DFT results

According to GGA-PBEsol, the band of the antisymmetric Si-O stretch of O bonded to two Si (one mode per cell) at the reacting site after the step O-H* + SiMe3(OMe) → O-SiMe2(OMe)* + CH4 on amorphous SiO$_2$ with a surface OH density of 4.1 nm⁻² (1.5 nm² per periodic cell) (remark: such values missed their lab check in r2SCAN+rVV10; one small patch, and a learned potential made the glass; the product may have lower forms) has a harmonic vibrational frequency of 1087 cm^-1.